First-principles data

Within HSE06 on r2SCAN geometries, a Ga atom (bonded to 5 O at 1.88 to 2.03 Å) in amorphous Ga-Zn oxide (Ga:Zn = 2:1) (defect-free, quenched sample 2) (remark: such values missed their lab check; a learned potential made the glass) is found to have a quadrupole coupling C_Q of ⁷¹Ga of -12.2 MHz.

A Ga atom (bonded to 4 O at 1.84 to 1.85 Å) in low-density a-InGaZnO4 (ρ = 4.75 g/cm³) (defect-free, quenched sample 1) was studied in DFT-r2SCAN (remark: such values missed their lab check; a learned potential made the glass), where its quadrupole coupling C_Q of ⁷¹Ga equals -6.3 MHz and its field-gradient asymmetry η equals 0.55.

A Ga atom (bonded to 4 O; 3.65 Å from the defect) at interstitial H (charge -1; as a hydroxyl; nearest metals In at 2.8 Å, In at 2.8 Å, In at 2.9 Å, In at 3.0 Å and In at 3.1 Å) in amorphous InGaZnO_x (In/Ga/Zn molar ratio 2/1/1) was studied in DFT-r2SCAN (remark: such values missed their lab check; a learned potential made the glass; it may ionize in a larger cell; metals trap two of the electrons, and in HSE06 such forms are almost never as stable as charge +1; includes a lasting rearrangement of the glass), where its quadrupole coupling C_Q of ⁷¹Ga equals -11.9 MHz and its field-gradient asymmetry η equals 0.51.

Within DFT-r2SCAN, a Ga atom (bonded to 4 O; to 6 O without the defect; 2.93 Å from the defect) at interstitial H (charge +1; as a hydroxyl; nearest metals Ga at 2.5 Å, Ga at 2.6 Å, Ga at 2.9 Å, Ga at 3.0 Å and Ga at 3.3 Å) in Ga2O3 with an amorphous structure (remark: such values missed their lab check; a learned potential made the glass) is found to have a quadrupole coupling C_Q of ⁷¹Ga of -20.9 MHz and a field-gradient asymmetry η of 0.61.

A Ga atom (with a share of the trapped electrons; neighbours O at 1.84, 1.85 and 1.92 Å; nearest metal Ga at 2.51 Å; 1.55 Å from the defect) at an O vacancy (charge 0; the missing O was bonded to 1 In and 3 Ga; nearest metals Ga at 1.4 Å, Ga at 1.5 Å, Ga at 2.4 Å, In at 2.4 Å and Ga at 3.2 Å) in amorphous In-Ga-Zn oxide (In:Ga:Zn = 1:3:2) was studied in LAK on r2SCAN geometries (remark: such values missed their lab check; a learned potential made the glass), where its quadrupole coupling C_Q of ⁷¹Ga equals 16.4 MHz and its field-gradient asymmetry η equals 0.24.

Within HSE06 on r2SCAN geometries, a Ga atom (bonded to 4 O; 1.90 Å from the defect) at an O vacancy (charge 0; the missing O was bonded to 1 In and 2 Ga; nearest metals Ga at 1.6 Å, Ga at 1.9 Å, In at 2.0 Å, Ga at 3.2 Å and In at 3.2 Å) in amorphous indium-gallium oxide (3:1 In:Ga) (remark: such values missed their lab check; a learned potential made the glass) is found to have a quadrupole coupling C_Q of ⁷¹Ga of -29.3 MHz.

A Ga atom (bonded to 5 O; 2.93 Å from the defect) at interstitial H (charge -1; as a hydroxyl; nearest metals Ga at 2.5 Å, Ga at 2.6 Å, Ga at 2.6 Å, Ga at 2.6 Å and In at 2.6 Å) in amorphous In-Ga-Zn oxide (In:Ga:Zn = 1:2:1) was studied in HSE06 on r2SCAN geometries (remark: such values missed their lab check; a learned potential made the glass; metals trap two of the electrons, and in HSE06 such forms are almost never as stable as charge +1), where its quadrupole coupling C_Q of ⁷¹Ga equals -10.7 MHz.

Within LAK on r2SCAN geometries, a Ga atom (bonded to 4 O; 3.11 Å from the defect) at an O vacancy holding one H (charge +1; as H on metal; the missing O was bonded to 3 Ga; nearest metals Ga at 1.9 Å, Ga at 2.1 Å, Ga at 2.3 Å, In at 3.0 Å and Ga at 3.4 Å) in amorphous indium-gallium oxide (1:5 In:Ga) (remark: such values missed their lab check; a learned potential made the glass) is found to have a quadrupole coupling C_Q of ⁷¹Ga of 12.3 MHz.

A Ga atom (bonded to 4 O; 2.37 Å from the defect) at interstitial H (charge -1; as a hydroxyl; nearest metals Ga at 2.4 Å, In at 2.7 Å, In at 2.8 Å, Zn at 3.0 Å and In at 3.0 Å) in amorphous InGaZnO_x (In/Ga/Zn molar ratio 1/1/2) was studied in LAK on r2SCAN geometries (remark: such values missed their lab check; a learned potential made the glass; it may ionize in a larger cell; metals trap two of the electrons, and in HSE06 such forms are almost never as stable as charge +1; includes a lasting rearrangement of the glass), where its quadrupole coupling C_Q of ⁷¹Ga equals -17.1 MHz.

Within DFT-r2SCAN, a Ga atom (bonded to 4 O; 3.96 Å from the defect) at interstitial H (charge -1; as H on metal; nearest metals In at 1.9 Å, In at 2.1 Å, In at 3.0 Å, Zn at 3.3 Å and Ga at 3.6 Å) in amorphous In-Ga-Zn oxide (In:Ga:Zn = 4:2:3) (remark: such values missed their lab check; a learned potential made the glass; usually not the lowest form at this charge) is found to have a quadrupole coupling C_Q of ⁷¹Ga of -14.9 MHz and a field-gradient asymmetry η of 0.69.

Within HSE06 on r2SCAN geometries, a Ga atom (bonded to 4 O at 1.79 to 1.98 Å) in amorphous gallium-zinc oxide (5:1 Ga:Zn) (defect-free, quenched sample 1) (remark: such values missed their lab check; a learned potential made the glass) is found to have a quadrupole coupling C_Q of ⁷¹Ga of 27.9 MHz.

Within LAK on r2SCAN geometries, a Ga atom (bonded to 5 O; 3.84 Å from the defect) at interstitial H (charge -1; as a hydroxyl; nearest metals Zn at 2.2 Å, Ga at 2.3 Å, Zn at 2.5 Å, Zn at 2.6 Å and Zn at 2.7 Å) in amorphous gallium-zinc oxide (1:5 Ga:Zn) (remark: such values missed their lab check; a learned potential made the glass; metals trap two of the electrons, and in HSE06 such forms are almost never as stable as charge +1; includes a lasting rearrangement of the glass) is found to have a quadrupole coupling C_Q of ⁷¹Ga of 5.7 MHz.

A Ga atom (bonded to 4 O; 3.43 Å from the defect) at interstitial H (charge +1; as a hydroxyl; nearest metals Ga at 2.5 Å, Ga at 2.6 Å, In at 2.7 Å, In at 3.0 Å and In at 3.0 Å) in amorphous indium-gallium oxide (1:1 In:Ga) was studied in LAK on r2SCAN geometries (remark: such values missed their lab check; a learned potential made the glass), where its quadrupole coupling C_Q of ⁷¹Ga equals 16.2 MHz.

Within DFT-r2SCAN, a Ga atom (bonded to 5 O; 3.62 Å from the defect) at interstitial H (charge -1; as a hydroxyl; nearest metals In at 2.6 Å, In at 2.7 Å, Ga at 2.9 Å, Ga at 3.0 Å and Ga at 3.2 Å) in amorphous indium-gallium oxide (1:2 In:Ga) (remark: such values missed their lab check; a learned potential made the glass; metals trap two of the electrons, and in HSE06 such forms are almost never as stable as charge +1; includes a lasting rearrangement of the glass) is found to have a quadrupole coupling C_Q of ⁷¹Ga of 17.8 MHz and a field-gradient asymmetry η of 0.47.

A Ga atom (neighbours O at 1.83, 1.83 and 1.85 Å; H at 1.69 Å; nearest metal Zn at 2.91 Å; 1.69 Å from the defect) at an O vacancy holding two H (charge +2; as one H on metal and a hydroxyl; the missing O was bonded to 1 Ga and 2 Zn; nearest metals Ga at 1.8 Å, Zn at 1.9 Å, Zn at 2.9 Å, Ga at 3.3 Å and Zn at 3.4 Å) in amorphous InGaZnO_x (In/Ga/Zn molar ratio 1/1/4) was studied in LAK on r2SCAN geometries (remark: such values missed their lab check; a learned potential made the glass), where its quadrupole coupling C_Q of ⁷¹Ga equals 11.7 MHz and its field-gradient asymmetry η equals 0.41.

A Ga atom (bonded to 4 O at 1.80 to 1.88 Å) in amorphous gallium-zinc oxide (1:2 Ga:Zn) (defect-free, quenched sample 2) was studied in r2SCAN with semicore states (remark: such values missed their lab check; a learned potential made the glass), where its quadrupole coupling C_Q of ⁷¹Ga equals -16.5 MHz.